interface model of monoclinic HfO2(001) on a-SiO2, Hf atom (bonded to 6 O at 1.90 to 2.79 Å; 2.4 Å from the defect's centre; 0.9 Å into the monoclinic HfO2 from the interface) at an O vacancy (charge +2; 2.5 Å into the monoclinic HfO2 from the interface) in a stack
functional: hybrid DFT (HSE06)
remark: one small model of the interface
ground-state IAO charge of Hf: 1.60 e

HfO2/GaN(0001), Hf atom (bonded to 4 O at 2.04 to 2.15 Å and 2 N at 2.37 to 2.41 Å; 3.1 Å from the defect's centre; 0.9 Å into the amorphous HfO2 from the interface at the N face (000-1) of GaN) at an N dangling bond (backed by three Ga) (charge 0; spin moment 1 μB; 1.2 Å into the GaN from the interface at the N face (000-1) of GaN) in a stack
functional: hybrid DFT (HSE06)
remark: one small model of the interface
ground-state IAO charge of Hf: 1.58 e